DFT results

DLPNO-CCSD(T)/CBS//B3LYP-D4 plus ωB97M-V/SMD solvation run on wet chemical oxidation of the Ge-Si bond in SiGe (cluster model Ge(SiH3)(OH)2-SiH3) by HO2⁻ in water, microsolvated by 3 additional H2O, c(etchant) = 1 mol/L, oxidation in multiple steps (remark: this method missed its lab check) finished: G(reactant complex) − G(separated reactants) at 25 °C = 26.3 kJ/mol, relative Gibbs energy of intermediate 1 (adduct, 25 °C, separated reactants = 0) = 15.2 kJ/mol, Gibbs energy of the second transition state relative to the separated reactants (Si-O forms and Ge-O breaks, 25 °C) = 26.6 kJ/mol, Gibbs energy of the second intermediate relative to the separated reactants (with the bond whole, 25 °C) = 10.1 kJ/mol, Gibbs free energy of TS3 (Ge-Si bond cleavage) relative to the separated reactants at 25 °C = 14.3 kJ/mol, Gibbs energy of the third intermediate relative to the separated reactants (with the bond broken and nothing in its place, 25 °C) = -12.5 kJ/mol
LC-ωPBE-D3(BJ)/SMD//B3LYP-D4 run on Ge–Sn oxidation by H2O2(aq) in GeSn modeled as the GeH2(OH)-SnH3 cluster, 3 additional explicit water molecules, 1 M etchant, single-step oxidation (remark: this method missed its lab check) finished: G(reactant complex) − G(separated reactants) at 25 °C = 24.0 kJ/mol, Gibbs energy of the transition state relative to the separated reactants (Ge-O forms, Sn-O forms, Ge-Sn breaks, O-O breaks and 2 H transfers, 25 °C) = 181.2 kJ/mol, Gibbs free energy change from the separated reactants to the product complex at 25 °C = -346.5 kJ/mol
LC-ωPBE-D3(BJ)/SMD//B3LYP-D4 run on cleavage of the Si–O bond by aqueous F⁻ in the Si(OH)3-OSi(OSiH3)3 cluster model of SiO2, plus 3 explicit H2O, etchant conc. 1 M, proceeding associatively (remark: this method missed its lab check) finished: G(reactant complex) − G(separated reactants) at 25 °C = 15.5 kJ/mol, free energy of the Si–F bond-forming transition state TS1 relative to the isolated reactants at 25 °C = 35.8 kJ/mol, ΔG of the adduct intermediate with respect to the separate reactants at 25 °C = 23.1 kJ/mol, Gibbs free energy of TS2 (Si–O bond cleavage) relative to the separated reactants at 25 °C = 54.9 kJ/mol, Gibbs free energy change from the separated reactants to the product complex at 25 °C = 44.4 kJ/mol
LC-ωPBE-D3(BJ)/SMD//B3LYP-D4 run on the aqueous cleavage of the Si-H bond of SiH2(GeH3)-H (a cluster model of SiGe) by HF, 3 further explicit waters, etchant at 1 mol/L, associative path (remark: this method missed its lab check) finished: G(reactant complex) − G(separated reactants) at 25 °C = 26.3 kJ/mol, ΔG of the adduct intermediate with respect to the separate reactants at 25 °C = 81.1 kJ/mol, free energy of the second transition state (Si–H bond breaking and hydrogen transfer) with respect to the isolated reactants at 25 °C = 83.6 kJ/mol, Gibbs free energy change from the separated reactants to the product complex at 25 °C = -31.2 kJ/mol
PBE0-D3(BJ)/SMD//B3LYP-D4 run on the aqueous cleavage of the Al-O bond of Al(OH)2(H2O)-OAl(OH)2(H2O) (a cluster model of Al2O3) by H2O2 (keeping its O-O bond), 3 further explicit waters, etchant at 1 mol/L, a path on which the metal first binds the new group (remark: this method missed its lab check; includes the metal's uptake of water; the metal may hold too few waters; forms with a further bridge, which can be much lower, were left out) finished: G(reactant complex) − G(separated reactants) at 25 °C = -13.8 kJ/mol, free energy of the Al–O bond-forming transition state TS1 relative to the isolated reactants at 25 °C = -2.0 kJ/mol, ΔG(INT1) at 25 °C relative to separated reactants (scissile bond intact, incoming non-water ligand coordinated to the metal) = -5.4 kJ/mol, ΔG(separated reactants → TS2) at 25 °C (H transfer) = 13.8 kJ/mol, Gibbs free energy of the second intermediate (bond intact, new non-water ligand on the metal) relative to the separated reactants at 25 °C = 5.0 kJ/mol, Gibbs free energy of TS3 (Al-O bond cleavage) relative to the separated reactants at 25 °C = 42.0 kJ/mol
LC-ωPBE-D3(BJ)/SMD//B3LYP-D4 run on aqueous reaction Si(NH2)2F-NHSiH3 + HF2⁻ (Si–N scission, SiN_x cluster model), 1 further explicit water, etchant at 1 mol/L, associative path (remark: this method missed its lab check; with so few waters the separated reactants lie too high, so the etchant seems too reactive) finished: G(reactant complex) − G(separated reactants) at 25 °C = 28.5 kJ/mol, G(TS1) − G(separated reactants) for Si–F bond formation with H transfer at 25 °C = 49.0 kJ/mol, relative Gibbs energy of intermediate 1 (adduct, 25 °C, separated reactants = 0) = 27.7 kJ/mol, ΔG of the second intermediate vs. separated reactants (adduct, 25 °C) = -9.4 kJ/mol, Gibbs free energy of TS3 (Si-F bond formation) relative to the separated reactants at 25 °C = 40.4 kJ/mol, Gibbs energy ΔG at 25 °C of the third intermediate (an adduct) referenced to infinitely separated reactants = -7.5 kJ/mol
ωB97M-V/C-PCM//B3LYP-D4 run on Si–Cl bond cleavage in SiCl2(OH)-Cl by HF2⁻ in aqueous solution, plus 3 explicit H2O, etchant conc. 1 M, proceeding associatively (remark: this method missed its lab check) finished: G(reactant complex) − G(separated reactants) at 25 °C = 21.1 kJ/mol, G(TS1) − G(separated reactants) for Si–F bond formation with H transfer at 25 °C = 27.7 kJ/mol, ΔG of the adduct intermediate with respect to the separate reactants at 25 °C = -31.6 kJ/mol, Gibbs free energy of TS2 (Si–Cl bond cleavage) relative to the separated reactants at 25 °C = -24.6 kJ/mol, Gibbs free energy change from the separated reactants to the product complex at 25 °C = -83.0 kJ/mol
DLPNO-CCSD(T)/CBS//B3LYP-D4 plus ωB97M-V/SMD solvation run on Si-O bond breaking by HF2⁻(aq) in SiO2 modeled as a Si(OH)3-OSiH3 cluster, plus 3 explicit H2O, etchant conc. 1 M, proceeding associatively (remark: this method missed its lab check) finished: G(reactant complex) − G(separated reactants) at 25 °C = 26.3 kJ/mol, G(TS1) − G(separated reactants) for Si–F bond formation with H transfer at 25 °C = 54.0 kJ/mol, ΔG of the adduct intermediate with respect to the separate reactants at 25 °C = 32.5 kJ/mol, G_rel of transition state 2 (H transfer and Si–O bond rupture, 25 °C, zero at the isolated reactants) = 43.7 kJ/mol, Gibbs free energy change from the separated reactants to the product complex at 25 °C = 8.6 kJ/mol
ωB97M-V/SMD//B3LYP-D4 run on NH3-assisted water attack on Si(SiH3)3–F (molecular model of halogen-etched silicon) with Si–F bond rupture in aqueous solution, plus 3 explicit H2O, etchant conc. 1 M, proceeding associatively (remark: this method missed its lab check) finished: G(reactant complex) − G(separated reactants) at 25 °C = 17.9 kJ/mol, G(TS1) − G(separated reactants) for Si–O bond formation with H transfer at 25 °C = 25.8 kJ/mol, ΔG of the adduct intermediate with respect to the separate reactants at 25 °C = 19.3 kJ/mol, Gibbs free energy of TS2 (Si–F bond cleavage) relative to the separated reactants at 25 °C = 33.2 kJ/mol, Gibbs free energy change from the separated reactants to the product complex at 25 °C = 1.7 kJ/mol
PBE0-D3(BJ)/SMD//B3LYP-D4 run on H3O⁺-assisted hydrolysis of Ga(OH)2(H2O)–NH2 (a cluster mimicking GaN) at the Ga–N bond in water, hydrolysis reaction, 3 additional explicit waters, etchant concentration 1 mol/L (remark: this method missed its lab check; includes the metal's uptake of water; the metal may hold too few waters) finished: G(reactant complex) − G(separated reactants) at 25 °C = -7.6 kJ/mol, Gibbs energy of the transition state relative to the separated reactants (Ga-N breaks and H transfer, 25 °C) = 38.5 kJ/mol, Gibbs free energy change from the separated reactants to the product complex at 25 °C = -11.8 kJ/mol
ωB97M-V/C-PCM//B3LYP-D4 run on the aqueous cleavage of the Hf-O bond of Hf(OH)3-OY(OH)2(H2O) (a cluster model of doped or mixed HfO2) by water, 3 further explicit waters, in pure water, hydrolysis (remark: this method missed its lab check; includes the metal's uptake of water; the metal may hold too few waters; forms with a further bridge, which can be much lower, were left out) finished: G(reactant complex) − G(separated reactants) at 25 °C = -148.0 kJ/mol, Gibbs free energy of activation for Hf–O bond cleavage at 25 °C relative to the separated reactants = -65.0 kJ/mol, Gibbs free energy change from the separated reactants to the product complex at 25 °C = -51.4 kJ/mol
ωB97M-V/C-PCM//B3LYP-D4 run on aqueous cleavage of the Si-O bond of Si(CH3)-O at a corner of the cage Si4O6, whose other corners bear H (a cluster model of a low-k organosilicate) by water, direct reaction in pure water with 3 more waters included explicitly, no intermediate adduct (remark: this method missed its lab check) finished: G(reactant complex) − G(separated reactants) at 25 °C = 30.9 kJ/mol, Gibbs energy at 25 °C of the activated complex (forming Si···O, breaking Si···O, transfer of 4 H) minus that of the isolated reactants = 96.3 kJ/mol, Gibbs free energy change from the separated reactants to the product complex at 25 °C = -44.0 kJ/mol
ωB97M-V/C-PCM//B3LYP-D4 run on aqueous-phase oxidation of the silicon–hydrogen bond in SiF3-H by peroxyacetic acid, microsolvated by 3 additional H2O, c(etchant) = 1 mol/L, oxidation in multiple steps (remark: this method missed its lab check) finished: G(reactant complex) − G(separated reactants) at 25 °C = 30.1 kJ/mol, G(TS1) − G(separated reactants) for Si–O bond formation with H transfer at 25 °C = 32.3 kJ/mol, ΔG of the adduct intermediate with respect to the separate reactants at 25 °C = 31.8 kJ/mol, Gibbs free energy change from the separated reactants to the product complex at 25 °C = -427.6 kJ/mol
r²SCAN-D4/SMD//B3LYP-D4 run on reaction SiF3-OSiH3 + HF + H3PO4 (aq, Si-O cleavage, SiO2 cluster model), 3 additional explicit water molecules, 1 M preassociated etchant, associative pathway (remark: this method missed its lab check) finished: G(reactant complex) − G(separated reactants) at 25 °C = 31.3 kJ/mol, G(TS1) − G(separated reactants) for Si–F bond formation with H transfer at 25 °C = 25.8 kJ/mol, relative Gibbs energy of intermediate 1 (adduct, 25 °C, separated reactants = 0) = -1.0 kJ/mol, G(TS2) − ΣG(isolated reactants) for the Si–O bond-forming step at 25 °C = 28.4 kJ/mol, ΔG of the second intermediate vs. separated reactants (adduct, 25 °C) = 8.7 kJ/mol, Gibbs energy ΔG at 25 °C of the third intermediate (an adduct) referenced to infinitely separated reactants = -0.6 kJ/mol
r²SCAN-D4/SMD//B3LYP-D4 run on the aqueous cleavage of the Ge-O bond of GeH2(SiH3)-OH (a cluster model of SiGe) by OH⁻, 3 further explicit waters, etchant at 1 mol/L, associative path (remark: this method missed its lab check) finished: G(reactant complex) − G(separated reactants) at 25 °C = 5.5 kJ/mol, G(TS1) − G(separated reactants) for Ge–O bond formation with H transfer at 25 °C = 32.7 kJ/mol, ΔG of the adduct intermediate with respect to the separate reactants at 25 °C = 28.4 kJ/mol, G_rel of transition state 2 (H transfer and Ge–O bond rupture, 25 °C, zero at the isolated reactants) = 31.8 kJ/mol, Gibbs free energy change from the separated reactants to the product complex at 25 °C = 8.2 kJ/mol
DLPNO-CCSD(T)/CBS//B3LYP-D4 plus ωB97M-V/SMD solvation run on HCl-mediated Ga–As bond scission in the GaAs model cluster Ga(OH)2(H2O)-AsH2 in water, 3 extra explicit H2O, [preassociated etchant] = 1 M, direct route, no adduct (remark: this method missed its lab check; includes the metal's uptake of water; the metal may hold too few waters) finished: G(reactant complex) − G(separated reactants) at 25 °C = -27.6 kJ/mol, TS1 Gibbs energy minus the sum of the isolated reactant Gibbs energies (H transfer, T = 25 °C) = 34.0 kJ/mol, ΔG of INT relative to isolated reactants at 25 °C (bond uncleaved, no new non-water ligand on the metal) = 10.3 kJ/mol, Gibbs energy of the second transition state relative to the separated reactants (Ga-Cl forms and Ga-As breaks, 25 °C) = 18.0 kJ/mol, Gibbs free energy change from the separated reactants to the product complex at 25 °C = -37.7 kJ/mol
ωB97M-V/C-PCM//B3LYP-D4 run on Si–N bond rupture upon HF attack on the silicon nitride model compound Si(NH2)3-N(SiH3)2 in aqueous media, plus 3 explicit H2O, etchant conc. 1 M, proceeding associatively (remark: this method missed its lab check) finished: G(reactant complex) − G(separated reactants) at 25 °C = 17.5 kJ/mol, free energy of the Si–F bond-forming transition state TS1 relative to the isolated reactants at 25 °C = 23.4 kJ/mol, relative Gibbs energy of intermediate 1 (adduct, 25 °C, separated reactants = 0) = -29.7 kJ/mol, relative Gibbs energy of TS2 (2 H transfers, 25 °C, separated reactants = 0) = 16.6 kJ/mol, ΔG of the second intermediate vs. separated reactants (adduct, 25 °C) = 11.8 kJ/mol, Gibbs free energy of TS3 (Si-O bond formation) relative to the separated reactants at 25 °C = 32.0 kJ/mol
PBE0-D3(BJ)/SMD//B3LYP-D4 run on Si–N bond rupture upon HF attack on the silicon nitride model compound Si(NHSiH3)3-NH2 in aqueous media, plus 3 explicit H2O, etchant conc. 1 M, proceeding associatively (remark: this method missed its lab check) finished: G(reactant complex) − G(separated reactants) at 25 °C = -2.7 kJ/mol, free energy of the Si–F bond-forming transition state TS1 relative to the isolated reactants at 25 °C = 22.8 kJ/mol, ΔG of the adduct intermediate with respect to the separate reactants at 25 °C = -36.7 kJ/mol, Gibbs free energy of TS2 (Si–N bond cleavage) relative to the separated reactants at 25 °C = -12.5 kJ/mol, Gibbs free energy change from the separated reactants to the product complex at 25 °C = -42.7 kJ/mol
LC-ωPBE-D3(BJ)/SMD//B3LYP-D4 run on the aqueous cleavage of the Al-N bond of [Al(OH)3-NH2]⁻ (a cluster model of AlN in an alkali) by H3PO4, 3 further explicit waters, etchant at 1 mol/L, a path on which the metal first binds the new group (remark: this method missed its lab check; includes the metal's uptake of water; the metal may hold too few waters) finished: G(reactant complex) − G(separated reactants) at 25 °C = -96.5 kJ/mol, free energy of the Al–O bond-forming transition state TS1 relative to the isolated reactants at 25 °C = -85.0 kJ/mol, Gibbs free energy of the intermediate (bond intact, new non-water ligand on the metal) relative to the separated reactants at 25 °C = -117.3 kJ/mol, Gibbs free energy of TS2 (Al–N bond cleavage) relative to the separated reactants at 25 °C = -92.0 kJ/mol, Gibbs free energy change from the separated reactants to the product complex at 25 °C = -139.0 kJ/mol
r²SCAN-D4/SMD//B3LYP-D4 run on aqueous cleavage of the Si-O bond of Si(CH3)3-OSi(OH)3 (a cluster model of a silylated oxide or low-k film) by H2O2 (keeping its O-O bond), plus 3 explicit H2O, etchant conc. 1 M, proceeding associatively (remark: this method missed its lab check) finished: G(reactant complex) − G(separated reactants) at 25 °C = 10.2 kJ/mol, ΔG of the adduct intermediate with respect to the separate reactants at 25 °C = 124.7 kJ/mol, Gibbs free energy change from the separated reactants to the product complex at 25 °C = 27.9 kJ/mol
LC-ωPBE-D3(BJ)/SMD//B3LYP-D4 run on hydrolytic Hf–N bond scission by H2O in aqueous solution (oxidised hafnium nitride surface modelled as a Hf(OH)3-NHHf(OH)3 cluster), extra explicit H2O: 3, medium: pure water, reaction: hydrolysis (remark: this method missed its lab check; includes the metal's uptake of water; the metal may hold too few waters; forms with a further bridge, which can be much lower, were left out) finished: G(reactant complex) − G(separated reactants) at 25 °C = -151.4 kJ/mol, Gibbs free energy of activation for Hf–N bond cleavage at 25 °C relative to the separated reactants = -100.3 kJ/mol, Gibbs free energy change from the separated reactants to the product complex at 25 °C = -203.1 kJ/mol
LC-ωPBE-D3(BJ)/SMD//B3LYP-D4 run on wet chemical oxidation of the Ge-Si bond in SiGe (cluster model Ge(GeH3)(SiH3)(OH)-SiH3) by HO2⁻ in water, microsolvated by 3 additional H2O, c(etchant) = 1 mol/L, oxidation in multiple steps (remark: this method missed its lab check) finished: G(reactant complex) − G(separated reactants) at 25 °C = 9.0 kJ/mol, free energy of the Si–O bond-forming transition state TS1 relative to the isolated reactants at 25 °C = 26.6 kJ/mol, Gibbs free energy of the first intermediate (bond intact) relative to the separated reactants at 25 °C = 11.8 kJ/mol, Gibbs free energy of TS2 (Ge–Si bond cleavage) relative to the separated reactants at 25 °C = 59.1 kJ/mol, Gibbs free energy of the second intermediate (bond cleaved, nothing in its place) relative to the separated reactants at 25 °C = 17.6 kJ/mol, Gibbs energy of the third transition state relative to the separated reactants (Ge-O forms and O-O breaks, 25 °C) = 75.1 kJ/mol
PBE0-D3(BJ)/SMD//B3LYP-D4 run on HBr-mediated In–O bond scission in the In2O3 model cluster In(OH)2(H2O)-OIn(OH)2(H2O) in water, reactants plus 3 explicit H2O, preformed etchant complex conc. 1 M, incoming group attaches to the metal first (remark: this method missed its lab check; includes the metal's uptake of water; the metal may hold too few waters; forms with a further bridge, which can be much lower, were left out) finished: G(reactant complex) − G(separated reactants) at 25 °C = -76.6 kJ/mol, free energy of the In–Br bond-forming transition state TS1 relative to the isolated reactants at 25 °C = -67.9 kJ/mol, Gibbs free energy of TS2 (In–O bond cleavage) relative to the separated reactants at 25 °C = -77.9 kJ/mol, Gibbs free energy change from the separated reactants to the product complex at 25 °C = -86.8 kJ/mol
LC-ωPBE-D3(BJ)/SMD//B3LYP-D4 run on rupture of the Si–O linkage of SiF3-OSiH3 (a molecular model of SiO2) in water on attack by HO2⁻ (whose O–O linkage stays intact), plus 3 explicit H2O, etchant conc. 1 M, proceeding associatively (remark: this method missed its lab check) finished: G(reactant complex) − G(separated reactants) at 25 °C = 21.6 kJ/mol, relative Gibbs energy of intermediate 1 (adduct, 25 °C, separated reactants = 0) = -56.4 kJ/mol, G(TS2) − ΣG(isolated reactants) for the Si–O bond-forming step at 25 °C = -35.2 kJ/mol, ΔG of the second intermediate vs. separated reactants (adduct, 25 °C) = -44.7 kJ/mol, ΔG(separated reactants → TS3) at 25 °C with 3 H transfers in TS3 = -20.2 kJ/mol, Gibbs energy ΔG at 25 °C of the third intermediate (an adduct) referenced to infinitely separated reactants = -44.9 kJ/mol